crystal  space group  system  functional  remark  result
gallium(III) nitride (GaN)  -  Ga-site Ca paired with Ga-site Si (Ca(Ga)–Si(Ga)), in its lowest form at each charge  DD-r²SCAN  not checked against measurements  V_rel (q = 0) 5.4 Å^3; rate of change of formation energy with (001) in-plane biaxial tensile strain at charge 0 -165 meV/%; lowest slope of formation energy vs. tensile strain among defect orientations, uniaxial stress along [100], charge 0 -83 meV/%; strain sensitivity of the defect formation energy under [100] uniaxial tensile stress, signed maximum over orientations (q = 0) -41 meV/%
alpha-aluminum oxide  -  Al-site Ga paired with Al-site Y (Ga(Al)–Y(Al)), in its lowest form at each charge  HSE06  not checked against measurements  relaxation volume of the defect with charge -2, electron chemical potential at the VBM 30.1 Å^3; relaxation volume ΔV_rel of the -2 charge state, Fermi energy at the conduction band edge 13.7 Å^3; dE_f/dε_∥ ((001) biaxial strain, tension positive, charge state -2, EF = E_VBM) -1019 meV/%; strain sensitivity of the charged-state formation energy at the VBM, q = -2, uniaxial tensile stress along [100], signed per unit tensile strain -357 meV/%
zinc-blende GaAs  F-43m  Mg on Ga's site next to interstitial Li, in its lowest form at each charge  DD-r²SCAN  -  V_rel (q = 0) 14.7 Å^3; lowest (most negative or least positive) strain derivative of the formation energy among defect orientations, (001) biaxial tension, q = 0 -83 meV/%; (dE_f/dε_∥)_max over orientations, (001) biaxial strain, tension positive, q = 0 -70 meV/%; lowest slope of formation energy vs. tensile strain among defect orientations, uniaxial stress along [110], charge 0 -41 meV/%; strain sensitivity of the defect formation energy under [110] uniaxial tensile stress, signed maximum over orientations (q = 0) -27 meV/%
4H-silicon carbide  P6_3mc  C-site Cl paired with Si-site Ga (Cl(C)–Ga(Si)), in its lowest form at each charge  HSE06  not checked against measurements  V_rel (q = 0) 15.5 Å^3; rate of change of formation energy with (001) in-plane biaxial tensile strain at charge 0 -469 meV/%; lowest slope of formation energy vs. tensile strain among defect orientations, uniaxial stress along [100], charge 0 -201 meV/%; strain sensitivity of the defect formation energy under [100] uniaxial tensile stress, signed maximum over orientations (q = 0) -154 meV/%
magnesia (MgO)  -  Mg-site Ga paired with Mg-site Ga (Ga(Mg)–Ga(Mg)), in its lowest form at each charge  DD-r²SCAN  the pair may not be bound; not checked against measurements  relaxation volume of the defect with charge -2, electron chemical potential at the VBM 29.4 Å^3; relaxation volume ΔV_rel of the -2 charge state, Fermi energy at the conduction band edge 8.6 Å^3; minimum dE_f/dε over defect orientations for biaxial tensile strain in the (001) plane, q = -2, EF at the VBM -473 meV/%; max. slope of formation energy vs. (001) biaxial tensile strain across orientational variants of the defect, q = -2, EF = VBM -459 meV/%; lowest slope of formation energy vs. tensile strain among defect orientations, uniaxial stress along [110], charge -2, Fermi level at the valence band maximum -273 meV/%; strain coefficient of the formation energy (tension positive) for uniaxial loading along [110] with free lateral relaxation, most positive over orientations, charge -2, Fermi level at EV -170 meV/%